Relaxed structures from a DFT study of F on O's site next to La on Al's site in Al2O3 (R-3c)

They can include metastable forms, forms that only their symmetry keeps from distorting, and reference structures, such as a clean host or a free molecule. Many lattices were held, and may come from another functional. Learned potentials proposed many of the starting structures, and made any amorphous part.

A supercell with the defect (75 Al, 1 F, 1 La and 113 O atoms, net moment 1 μB), relaxed in HSE06:
190
Lattice="4.7596 10.9917 -4.3321 7.1393 -9.6178 -4.3321 -11.8989 -1.374 -4.3321" pbc="T T T"
Al -0.01 0.022 -11.066
Al 2.395 1.384 -10.681
Al 0.017 -2.731 -10.586
Al -2.395 1.384 -10.575
O -3.118 -5.212 -9.799
O -3.1 -2.787 -9.764
O 1.453 0.021 -9.754
O -0.904 -4.097 -9.749
O 1.667 -2.847 -9.742
O 4.044 -1.276 -9.727
O -0.722 -1.249 -9.745
O -3.301 0.012 -9.745
O 6.216 -0.004 -9.746
O -0.752 1.272 -9.725
O 4.035 1.251 -9.74
O -3.116 2.866 -9.732
O 1.663 2.865 -9.737
O -0.937 4.124 -9.714
O -3.108 5.381 -9.739
F -3.002 -7.394 -9.239
Al -4.75 -5.452 -8.884
Al 0.029 -5.474 -8.9
Al 2.383 -1.352 -8.918
Al 7.128 -1.369 -8.909
Al -2.363 -1.348 -8.907
Al -4.753 2.735 -8.898
Al 0.012 2.748 -8.904
Al 4.751 2.742 -8.913
Al -2.387 6.871 -8.894
Al -2.365 -4.092 -8.436
Al 2.4 -4.109 -8.416
Al -4.728 0.004 -8.44
Al 0.012 0.009 -8.431
Al 4.759 0.002 -8.432
Al 9.507 0 -8.432
Al -2.369 4.118 -8.406
Al 2.383 4.117 -8.425
Al -4.772 8.2 -8.379
Al -4.885 -8.178 -8.316
O -6.483 -8.342 -7.551
O 0.763 -6.73 -7.566
O -6.238 -5.471 -7.565
O -1.458 -5.488 -7.595
O 3.322 -5.488 -7.57
O -4.019 -4.214 -7.588
O 0.741 -4.226 -7.583
O 5.506 -4.233 -7.562
O -6.4 -2.633 -7.581
O -1.639 -2.627 -7.591
O 3.121 -2.63 -7.569
O 7.864 -2.604 -7.595
O -3.819 -1.367 -7.584
O 0.933 -1.367 -7.587
O 5.678 -1.368 -7.575
O 10.444 -1.355 -7.593
O -6.37 -0.117 -7.632
O -1.637 -0.107 -7.579
O 3.114 -0.112 -7.577
O 7.862 -0.101 -7.593
O -4.005 1.491 -7.587
O 0.735 1.487 -7.57
O 5.481 1.484 -7.576
O 10.232 1.487 -7.576
O -1.446 2.748 -7.562
O 3.301 2.745 -7.566
O 8.047 2.744 -7.583
O -6.186 2.758 -7.593
O -4.016 4.018 -7.568
O 0.735 4.006 -7.567
O 5.482 4.004 -7.573
O -6.41 5.6 -7.569
O -1.647 5.605 -7.571
O 3.104 5.598 -7.569
O -3.827 6.85 -7.567
O 0.917 6.862 -7.584
O -6.426 8.116 -7.559
O -1.648 8.129 -7.582
O -3.931 -9.535 -7.531
O -1.54 -8.318 -7.489
O -4.116 -6.713 -7.466
O -4.04 9.658 -7.533
Al 0.009 -2.744 -6.754
Al 2.384 1.367 -6.756
Al -2.374 -6.865 -6.731
Al 2.404 -6.866 -6.729
Al -7.157 -6.844 -6.709
Al -4.72 -2.75 -6.74
Al 4.769 -2.74 -6.734
Al 9.51 -2.651 -6.745
Al -7.012 1.384 -6.727
Al -2.363 1.369 -6.738
Al 7.133 1.375 -6.748
Al -4.758 5.498 -6.726
Al 0.001 5.494 -6.738
Al 4.752 5.488 -6.744
Al -2.392 9.613 -6.739
Al 2.371 -9.619 -6.256
Al 0.01 -5.498 -6.253
Al -7.049 -1.426 -6.276
Al -2.371 -1.377 -6.265
Al 2.388 -1.382 -6.265
Al 7.14 -1.359 -6.264
Al 0.002 2.746 -6.253
Al 4.764 2.747 -6.258
Al -9.427 2.971 -6.317
Al 7.137 6.811 -6.254
Al 2.379 6.861 -6.263
Al -4.77 -5.492 -6.22
Al 4.759 -5.483 -6.238
Al -4.696 2.786 -6.246
Al -2.375 6.87 -6.248
O 4.013 -9.744 -5.416
O 6.387 -8.178 -5.401
O 1.652 -8.128 -5.41
O 3.845 -6.867 -5.407
O -0.91 -6.844 -5.384
O -3.107 -5.6 -5.4
O 1.663 -5.607 -5.41
O 6.412 -5.596 -5.369
O -5.494 -4.007 -5.41
O -0.727 -4.018 -5.422
O 4.032 -4.001 -5.409
O -3.281 -2.761 -5.424
O 1.462 -2.76 -5.432
O -8.08 -2.736 -5.407
O 6.213 -2.729 -5.41
O -5.425 -1.511 -5.426
O -0.729 -1.5 -5.44
O 4.026 -1.467 -5.389
O -7.457 0.122 -5.436
O -3.086 0.112 -5.417
O 1.665 0.105 -5.417
O 6.42 0.114 -5.43
O -5.552 1.446 -5.393
O -0.896 1.363 -5.396
O 3.836 1.375 -5.392
O -3.06 2.647 -5.409
O 1.655 2.631 -5.386
O 6.416 2.635 -5.422
O -7.784 2.664 -5.445
O -0.712 4.233 -5.398
O 4.02 4.211 -5.387
O -5.458 4.257 -5.408
O -3.285 5.499 -5.398
O 1.458 5.5 -5.418
O 6.21 5.458 -5.419
O 4.032 6.743 -5.421
O -0.729 6.754 -5.409
O 6.424 8.217 -5.392
O 1.623 8.335 -5.428
O 3.765 9.554 -5.43
La -9.611 0.084 -5.195
Al 4.73 -8.268 -4.567
Al -2.379 -4.131 -4.574
Al 2.377 -4.123 -4.574
Al -4.737 0.004 -4.578
Al 0.011 -0.042 -4.595
Al 4.792 0.014 -4.582
Al -2.363 4.132 -4.561
Al 2.364 4.134 -4.589
Al 4.763 8.228 -4.579
Al 2.369 -6.871 -4.086
Al -4.757 -2.757 -4.094
Al -0.015 -2.787 -4.118
Al 4.752 -2.744 -4.089
Al -2.373 1.369 -4.096
Al 2.384 1.363 -4.122
Al 0.005 5.521 -4.091
Al 4.785 5.501 -4.104
Al -7.069 1.395 -4.04
O 0.916 -4.146 -3.265
O -1.662 -2.881 -3.262
O 3.104 -2.876 -3.255
O -4.033 -1.273 -3.259
O 0.697 -1.319 -3.307
O -1.481 -0.032 -3.259
O 3.126 5.442 -3.277
O 3.103 -5.39 -3.24
O -6.176 -0.001 -3.228
O 0.748 1.204 -3.221
O -4.003 1.263 -3.231
O -1.648 2.86 -3.243
O 0.95 4.165 -3.237
O 3.263 0.03 -3.147
O 3.099 2.829 -3.125
Al 2.324 -1.469 -2.403
Al -2.424 -1.418 -2.414
Al -0.033 2.753 -2.436
Al -0.128 -0.095 -1.966
O 1.412 -0.49 -1.111
